Relaxed structures from a DFT study of O on Sb's site at the Al core of the 90° Shockley partial in AlSb (F-43m)

They can include metastable forms and reference structures, such as a clean host or a free molecule. Learned potentials proposed many of the starting structures, and made any amorphous part.

The host after the guest has left (288 Al and 288 Sb atoms), relaxed in r2SCAN:
576
Lattice="21.3824 -21.4636 0.0156 23.9224 21.4636 -0.0279 0 0 17.4789" pbc="T T T"
Sb 17.067 -14.756 0.018
Sb 24.624 -14.763 0.007
Al 19.59 -13.857 0.017
Sb 11.957 -11.198 0.019
Sb 19.558 -11.174 0.016
Sb 27.071 -11.175 0.006
Al 14.489 -10.271 0.006
Al 22.082 -10.282 0.012
Sb 29.574 -7.664 0.005
Sb 22.118 -7.604 0.017
Al 32.082 -6.834 0.023
Al 9.366 -6.704 0.005
Al 17.085 -6.696 0.015
Al 24.641 -6.703 0.011
Sb 32.114 -4.205 0.021
Sb 39.426 -4.058 0.04
Sb 17.21 -4.015 0.018
Sb 24.767 -4.027 0.014
Al 19.781 -3.128 0.019
Al 27.294 -3.113 0.003
Sb 34.185 -0.66 0.005
Sb 3.737 -0.482 0.019
Sb 20.126 -0.464 0.041
Sb 41.564 -0.46 0.007
Al 1.197 0.448 -0.002
Al 22.669 0.455 0.01
Sb 23.027 3.119 0.011
Sb 38.579 3.073 0.02
Sb 15.646 3.261 0.003
Al 25.575 4.022 0.006
Al 41.091 4.022 0.001
Al 18.142 4.088 0.011
Sb 33.334 6.6 0.016
Sb 18.206 6.741 0.011
Sb 25.692 6.7 0.003
Al 35.872 7.548 0.004
Al 20.709 7.622 0.003
Al 28.234 7.577 0.004
Sb 20.722 10.288 0.005
Sb 28.266 10.261 -0.002
Al 30.801 11.145 0.006
Al 15.719 11.151 0.021
Al 23.229 11.182 -0.005
Sb 30.767 13.835 -0.013
Sb 23.178 13.856 -0.009
Al 18.156 14.742 0.01
Al 25.687 14.742 -0.016
Sb 25.566 17.418 -0.025
Al 20.513 18.334 -0.004
Al 34.572 -3.259 0.089
Al 38.988 0.388 0.122
Al 33.319 3.876 0.051
Sb 15.678 13.805 0.053
Al 15.106 0.675 0.329
Al 12.713 0.731 1.347
Sb 11.972 3.222 2.026
Al 13.247 -6.599 2.135
Sb 13.295 -3.874 2.05
Al 26.425 0.46 2.148
Al 7.065 4.086 2.102
Al 14.42 4.193 2.148
Al 9.484 7.632 2.132
Sb 18.487 -18.332 2.201
Al 20.99 -17.426 2.198
Sb 20.871 -14.752 2.197
Sb 28.37 -14.723 2.17
Al 15.75 -13.899 2.202
Al 23.377 -13.856 2.191
Sb 15.748 -11.192 2.194
Sb 23.337 -11.183 2.193
Sb 30.835 -11.184 2.177
Al 10.694 -10.264 2.205
Al 18.285 -10.285 2.203
Al 25.844 -10.279 2.193
Al 33.356 -10.349 2.186
Sb 33.34 -7.713 2.187
Sb 18.325 -7.594 2.213
Sb 25.869 -7.61 2.195
Sb 10.704 -7.545 2.188
Al 35.809 -6.76 2.248
Al 20.869 -6.707 2.204
Al 28.381 -6.725 2.187
Sb 28.476 -4.055 2.185
Sb 5.457 -4.044 2.192
Sb 20.998 -4.026 2.216
Al 7.987 -3.156 2.207
Al 30.988 -3.177 2.181
Al 15.948 -3.082 2.185
Al 23.545 -3.118 2.197
Al 38.214 -3.056 2.216
Sb 7.559 -0.481 2.169
Sb 31.325 -0.511 2.166
Sb 37.572 -0.476 2.2
Sb 23.866 -0.45 2.202
Al 4.977 0.456 2.179
Al 42.811 0.461 2.164
Sb 4.609 3.12 2.17
Sb 19.289 3.118 2.203
Sb 26.835 3.12 2.184
Al 37.2 3.87 2.205
Al 21.808 4.025 2.199
Al 29.428 3.975 2.178
Sb 37.139 6.597 2.184
Sb 21.925 6.7 2.19
Sb 29.508 6.669 2.183
Sb 14.464 6.823 2.185
Al 32.072 7.524 2.208
Al 16.981 7.634 2.194
Al 24.444 7.602 2.187
Sb 32.093 10.241 2.189
Sb 16.977 10.284 2.199
Sb 24.477 10.28 2.182
Al 19.473 11.182 2.188
Al 27 11.168 2.18
Sb 19.422 13.846 2.184
Sb 26.962 13.849 2.173
Al 21.916 14.747 2.177
Al 29.486 14.736 2.172
Sb 21.796 17.416 2.166
Al 24.282 18.321 2.161
Sb 23.957 20.995 2.165
Sb 35.78 -4.104 2.297
Sb 16.462 -0.45 2.318
Al 18.986 0.451 2.26
Sb 34.575 2.968 2.267
Al 33.946 0.329 2.427
Sb 12.499 -0.361 3.965
Al 39.062 0.411 4.186
Al 10.821 4.102 4.248
Sb 14.5 -7.529 4.345
Sb 32.088 -4.257 4.344
Al 12.095 -3.029 4.294
Sb 41.623 -0.457 4.345
Al 30.083 0.429 4.281
Sb 15.537 3.136 4.33
Sb 8.294 3.295 4.342
Sb 10.733 6.756 4.312
Sb 25.56 17.411 4.349
Sb 22.261 -18.338 4.382
Al 24.75 -17.427 4.374
Sb 17.077 -14.755 4.379
Sb 24.631 -14.76 4.376
Al 19.598 -13.859 4.38
Al 27.124 -13.858 4.367
Sb 11.957 -11.204 4.385
Sb 19.565 -11.179 4.38
Sb 27.079 -11.197 4.372
Al 22.087 -10.287 4.379
Al 29.582 -10.321 4.361
Al 14.48 -10.247 4.367
Sb 29.573 -7.673 4.368
Sb 22.124 -7.611 4.382
Al 32.094 -6.883 4.366
Al 17.064 -6.668 4.396
Al 24.643 -6.705 4.378
Al 9.435 -6.61 4.376
Sb 39.467 -4.063 4.361
Sb 17.156 -3.976 4.412
Sb 24.766 -4.032 4.378
Sb 9.452 -3.875 4.366
Al 4.142 -3.157 4.373
Al 19.75 -3.112 4.397
Al 27.291 -3.133 4.366
Sb 3.795 -0.479 4.367
Sb 27.567 -0.464 4.357
Al 1.257 0.458 4.362
Al 15.146 0.468 4.446
Al 22.672 0.459 4.414
Al 8.286 0.688 4.381
Sb 23.037 3.123 4.381
Sb 30.672 3.066 4.386
Sb 38.598 3.082 4.368
Al 33.317 3.869 4.448
Al 18.063 4.017 4.379
Al 25.583 4.028 4.366
Al 41.107 4.028 4.352
Sb 33.331 6.593 4.415
Sb 18.171 6.69 4.377
Sb 25.702 6.71 4.368
Al 35.873 7.54 4.368
Al 20.683 7.591 4.373
Al 28.244 7.595 4.361
Al 13.229 7.656 4.37
Sb 13.212 10.297 4.376
Sb 20.711 10.263 4.367
Sb 28.286 10.287 4.361
Al 15.727 11.151 4.381
Al 23.218 11.168 4.368
Al 30.825 11.186 4.363
Sb 15.696 13.801 4.389
Sb 23.174 13.844 4.361
Sb 30.822 13.895 4.353
Al 18.175 14.738 4.367
Al 25.682 14.734 4.359
Al 20.549 18.336 4.353
Al 34.522 -3.307 4.517
Sb 20.109 -0.448 4.481
Sb 34.078 -0.686 5.006
Sb 31.428 -0.661 6.297
Al 11.886 0.71 6.277
Sb 38.01 -0.483 6.449
Sb 15.767 -11.158 6.549
Sb 30.84 -11.175 6.544
Al 13.247 -6.625 6.549
Sb 13.301 -3.905 6.54
Al 30.981 -3.282 6.519
Al 8.001 -3.151 6.538
Al 38.242 -3.166 6.545
Al 4.979 0.464 6.545
Al 42.843 0.47 6.516
Sb 4.622 3.128 6.543
Sb 11.969 3.306 6.51
Al 29.395 4.014 6.541
Sb 14.462 6.769 6.55
Al 9.494 7.636 6.508
Al 27.005 11.164 6.548
Sb 19.435 13.827 6.538
Sb 26.968 13.848 6.542
Al 21.925 14.748 6.548
Al 29.493 14.735 6.537
Sb 21.814 17.421 6.537
Al 24.301 18.33 6.54
Sb 24.01 21.01 6.537
Sb 18.48 -18.33 6.57
Al 20.991 -17.43 6.569
Sb 20.868 -14.754 6.568
Sb 28.377 -14.71 6.563
Al 15.796 -13.851 6.561
Al 23.378 -13.86 6.565
Sb 23.336 -11.186 6.565
Al 10.693 -10.266 6.568
Al 18.304 -10.275 6.563
Al 25.843 -10.284 6.555
Al 33.349 -10.312 6.575
Sb 33.34 -7.668 6.575
Sb 18.343 -7.593 6.562
Sb 25.866 -7.617 6.562
Sb 10.7 -7.548 6.566
Al 35.849 -6.83 6.605
Al 20.883 -6.706 6.565
Al 28.381 -6.746 6.555
Sb 35.823 -4.186 6.642
Sb 28.459 -4.084 6.554
Sb 5.47 -4.043 6.552
Sb 21.014 -4.031 6.564
Al 23.559 -3.12 6.564
Al 15.912 -3.038 6.614
Sb 7.55 -0.473 6.608
Sb 23.906 -0.455 6.578
Al 18.796 0.465 6.64
Al 26.434 0.475 6.555
Sb 19.267 3.116 6.57
Sb 26.821 3.136 6.557
Sb 34.762 3.059 6.649
Al 21.8 4.019 6.56
Al 37.302 3.994 6.561
Al 7.075 4.101 6.581
Al 14.5 4.125 6.551
Sb 21.922 6.698 6.559
Sb 29.495 6.698 6.553
Sb 37.197 6.686 6.553
Al 16.975 7.622 6.561
Al 24.445 7.597 6.553
Al 32.053 7.563 6.567
Sb 16.974 10.276 6.563
Sb 24.48 10.277 6.552
Sb 32.084 10.268 6.554
Al 19.478 11.165 6.551
Sb 16.152 -0.355 6.782
Al 35.546 0.471 6.894
Sb 11.18 -0.492 8.512
Al 30.355 0.439 8.593
Al 39.158 0.429 8.64
Sb 24.644 -14.756 8.745
Al 27.126 -13.812 8.742
Sb 27.096 -11.152 8.74
Al 14.494 -10.274 8.738
Al 29.606 -10.273 8.729
Sb 14.534 -7.575 8.714
Sb 29.625 -7.61 8.74
Al 17.088 -6.695 8.747
Al 24.65 -6.697 8.748
Sb 32.198 -4.076 8.747
Sb 39.483 -4.117 8.713
Sb 17.217 -4.013 8.744
Sb 24.781 -4.019 8.749
Al 11.825 -3.124 8.664
Al 27.315 -3.114 8.735
Sb 20.145 -0.46 8.747
Sb 27.752 -0.454 8.664
Sb 41.677 -0.467 8.709
Al 22.686 0.461 8.743
Sb 23.031 3.126 8.748
Sb 30.706 3.099 8.698
Sb 8.326 3.165 8.733
Al 25.578 4.029 8.745
Al 41.115 4.033 8.736
Al 10.763 4.161 8.729
Sb 33.331 6.638 8.747
Sb 25.693 6.707 8.744
Sb 10.727 6.799 8.702
Al 13.239 7.638 8.74
Al 20.717 7.633 8.746
Al 28.235 7.582 8.745
Al 35.876 7.56 8.734
Sb 13.221 10.279 8.732
Sb 20.729 10.299 8.743
Sb 28.267 10.268 8.74
Al 23.237 11.19 8.739
Al 30.801 11.153 8.743
Sb 30.769 13.844 8.733
Sb 23.192 13.864 8.735
Al 18.19 14.691 8.725
Al 25.703 14.754 8.732
Sb 25.594 17.432 8.725
Al 20.555 18.317 8.722
Sb 22.267 -18.338 8.751
Al 24.757 -17.43 8.753
Sb 17.072 -14.748 8.753
Al 19.597 -13.852 8.754
Sb 11.958 -11.189 8.759
Sb 19.562 -11.17 8.754
Al 22.088 -10.278 8.75
Sb 22.124 -7.599 8.755
Al 9.37 -6.704 8.756
Al 32.14 -6.745 8.755
Sb 9.284 -4.016 8.761
Al 4.186 -3.135 8.756
Al 19.787 -3.124 8.752
Sb 3.877 -0.454 8.787
Al 1.303 0.46 8.755
Al 8.699 0.508 8.809
Sb 38.598 3.079 8.752
Sb 15.662 3.276 8.77
Al 33.321 3.931 8.774
Al 18.154 4.104 8.763
Sb 18.213 6.757 8.751
Al 15.733 11.134 8.757
Sb 15.702 13.782 8.778
Al 34.729 -3.288 8.881
Al 15.109 0.693 9.105
Sb 35.28 -0.678 9.336
Al 12.787 0.69 10.278
Sb 37.866 -0.659 10.702
Sb 13.34 -3.92 10.796
Sb 18.497 -18.324 10.938
Al 21.004 -17.422 10.937
Sb 20.876 -14.748 10.934
Sb 28.37 -14.71 10.913
Al 15.753 -13.896 10.938
Al 23.384 -13.852 10.929
Sb 15.749 -11.189 10.932
Sb 23.345 -11.178 10.93
Sb 30.828 -11.158 10.916
Al 10.695 -10.256 10.948
Al 18.287 -10.281 10.939
Al 25.852 -10.27 10.929
Al 33.349 -10.337 10.929
Sb 33.333 -7.698 10.928
Sb 18.328 -7.589 10.948
Sb 25.882 -7.6 10.93
Sb 10.709 -7.538 10.939
Al 20.873 -6.7 10.94
Al 28.395 -6.709 10.922
Al 13.263 -6.628 10.874
Sb 5.498 -4.009 10.949
Sb 21.008 -4.018 10.949
Sb 28.499 -4.036 10.921
Al 38.264 -3.297 10.919
Al 31.02 -3.167 10.933
Al 15.98 -3.074 10.918
Al 23.558 -3.111 10.933
Sb 31.328 -0.493 10.856
Sb 23.92 -0.445 10.923
Al 26.504 0.452 10.88
Al 42.817 0.472 10.905
Sb 4.614 3.116 10.921
Sb 19.312 3.127 10.945
Sb 26.848 3.119 10.917
Sb 11.961 3.191 10.857
Al 37.186 3.881 10.924
Al 21.824 4.038 10.941
Al 29.438 3.968 10.925
Al 7.059 4.098 10.899
Al 14.408 4.177 10.92
Sb 37.138 6.605 10.916
Sb 21.933 6.713 10.934
Sb 29.513 6.665 10.921
Sb 14.468 6.811 10.94
Al 32.067 7.546 10.947
Al 16.983 7.628 10.94
Al 24.452 7.612 10.931
Al 9.474 7.663 10.883
Sb 16.982 10.277 10.943
Sb 24.485 10.291 10.928
Sb 32.092 10.257 10.927
Al 19.478 11.178 10.932
Al 27.009 11.181 10.925
Sb 19.428 13.842 10.931
Sb 26.979 13.866 10.922
Al 21.922 14.746 10.921
Al 29.504 14.766 10.924
Sb 21.802 17.418 10.914
Al 24.29 18.327 10.905
Sb 23.97 21.003 10.889
Al 35.839 -6.871 11.003
Al 8.02 -3.059 10.979
Sb 16.56 -0.453 11.02
Al 5.119 0.465 10.984
Al 19.052 0.454 10.976
Sb 34.539 3.04 11.004
Sb 35.813 -4.237 11.083
Sb 7.724 -0.374 11.117
Al 33.815 0.445 11.218
Sb 12.81 -0.427 12.75
Al 12.16 -3.022 13.024
Sb 41.498 -0.459 13.022
Al 38.897 0.435 13.036
Al 10.737 4.151 13.043
Sb 10.729 6.796 13.047
Sb 22.254 -18.337 13.124
Al 24.746 -17.428 13.119
Sb 17.066 -14.762 13.119
Sb 24.628 -14.759 13.115
Al 19.592 -13.863 13.117
Al 27.121 -13.85 13.11
Sb 11.962 -11.2 13.124
Sb 19.562 -11.18 13.118
Sb 27.076 -11.187 13.112
Al 22.087 -10.285 13.115
Al 29.577 -10.301 13.104
Al 14.486 -10.246 13.111
Sb 29.574 -7.652 13.11
Sb 22.125 -7.607 13.118
Sb 14.508 -7.533 13.094
Al 32.092 -6.853 13.111
Al 17.069 -6.665 13.134
Al 24.647 -6.699 13.114
Al 9.448 -6.568 13.125
Sb 32.106 -4.222 13.104
Sb 24.777 -4.025 13.113
Sb 9.482 -3.828 13.126
Al 4.135 -3.142 13.116
Al 19.761 -3.107 13.134
Al 27.306 -3.121 13.11
Sb 3.767 -0.469 13.087
Sb 27.639 -0.456 13.107
Al 30.202 0.395 13.1
Al 1.232 0.456 13.102
Al 22.71 0.456 13.139
Sb 15.572 3.117 13.073
Sb 23.053 3.123 13.118
Sb 30.682 3.062 13.134
Sb 38.561 3.102 13.098
Sb 8.253 3.26 13.095
Al 18.074 4.022 13.119
Al 25.598 4.023 13.108
Al 41.099 4.017 13.087
Sb 18.179 6.693 13.123
Sb 25.712 6.707 13.107
Al 35.875 7.547 13.109
Al 20.686 7.599 13.118
Al 28.254 7.592 13.104
Al 13.226 7.66 13.116
Sb 13.213 10.299 13.112
Sb 20.709 10.272 13.118
Sb 28.295 10.287 13.102
Al 15.734 11.123 13.135
Al 23.217 11.173 13.112
Al 30.832 11.197 13.108
Sb 23.17 13.849 13.11
Sb 30.839 13.909 13.098
Al 18.176 14.714 13.125
Al 25.679 14.74 13.102
Sb 25.555 17.416 13.095
Al 20.533 18.336 13.091
Sb 39.463 -4.085 13.154
Sb 17.169 -3.974 13.151
Al 34.556 -3.289 13.239
Sb 20.149 -0.446 13.21
Al 15.304 0.432 13.185
Al 33.299 3.924 13.203
Sb 33.326 6.632 13.154
Sb 15.707 13.763 13.165
Al 8.847 0.674 13.399
Sb 34.136 -0.676 13.586
Al 11.188 0.67 14.53
Sb 31.486 -0.649 15.204
Sb 11.929 3.176 15.188
Al 9.476 7.646 15.237
Sb 23.904 21.007 15.246
Sb 18.454 -18.338 15.309
Al 20.969 -17.437 15.304
Sb 20.856 -14.759 15.307
Sb 28.363 -14.711 15.306
Al 23.367 -13.864 15.301
Al 15.796 -13.849 15.307
Sb 15.768 -11.156 15.294
Sb 23.329 -11.188 15.304
Sb 30.827 -11.17 15.283
Al 10.695 -10.265 15.309
Al 18.304 -10.273 15.304
Al 25.836 -10.285 15.296
Al 33.34 -10.318 15.307
Sb 33.322 -7.68 15.313
Sb 18.342 -7.59 15.304
Sb 25.859 -7.616 15.301
Sb 10.707 -7.547 15.302
Al 20.883 -6.704 15.305
Al 28.372 -6.738 15.3
Al 13.252 -6.615 15.296
Sb 28.456 -4.073 15.301
Sb 5.461 -4.05 15.284
Sb 21.014 -4.028 15.306
Sb 13.31 -3.903 15.296
Al 30.982 -3.266 15.297
Al 38.191 -3.173 15.325
Al 7.968 -3.085 15.276
Al 23.561 -3.12 15.302
Sb 7.366 -0.46 15.308
Sb 23.909 -0.456 15.32
Sb 37.932 -0.496 15.306
Al 42.705 0.447 15.257
Al 4.884 0.452 15.302
Al 26.444 0.464 15.296
Sb 4.599 3.126 15.289
Sb 19.281 3.111 15.306
Sb 26.828 3.127 15.301
Al 21.808 4.016 15.298
Al 29.405 3.997 15.301
Al 37.28 4.004 15.321
Al 7.056 4.099 15.29
Al 14.422 4.055 15.262
Sb 14.447 6.717 15.279
Sb 21.926 6.694 15.298
Sb 29.501 6.686 15.297
Sb 37.197 6.692 15.294
Al 16.953 7.597 15.305
Al 24.448 7.593 15.291
Al 32.055 7.561 15.325
Sb 16.966 10.255 15.321
Sb 24.48 10.272 15.291
Sb 32.087 10.266 15.299
Al 19.463 11.167 15.303
Al 27.004 11.159 15.286
Sb 19.415 13.834 15.312
Sb 26.964 13.841 15.279
Al 29.485 14.734 15.274
Al 21.905 14.754 15.291
Sb 21.78 17.43 15.287
Al 24.27 18.333 15.275
Al 35.827 -6.829 15.351
Sb 35.777 -4.192 15.395
Al 15.923 -3.044 15.357
Al 18.84 0.455 15.382
Sb 34.747 3.083 15.361
Sb 16.232 -0.374 15.538
Al 35.463 0.482 15.518
Sb 11.134 -0.438 17.038
Al 11.787 -3.043 17.373
Al 30.284 0.395 17.39
Al 8.649 0.461 17.417
Sb 8.313 3.135 17.436
Al 10.746 4.143 17.352
Sb 10.719 6.783 17.417
Sb 22.241 -18.343 17.489
Al 24.731 -17.433 17.48
Al 27.108 -13.829 17.477
Al 29.581 -10.314 17.474
Sb 14.528 -7.568 17.465
Sb 9.275 -4.018 17.468
Al 4.152 -3.15 17.473
Sb 27.683 -0.454 17.452
Sb 30.695 3.065 17.461
Al 13.229 7.626 17.453
Sb 13.216 10.27 17.462
